Computed values

Ba3MgSe4 [Pm-3m] by WC (remark: doubtful: it includes the strain energy of another functional's geometry) => mixing energy relative to MgSe and BaSe in the Fm3̄m structure 179.9 meV atom⁻¹
BaMg₃Se₄ [Pm3̄m] by WC (remark: doubtful: it includes the strain energy of another functional's geometry) => mixing energy relative to MgSe and BaSe in the Fm3̄m structure 283.2 meV atom⁻¹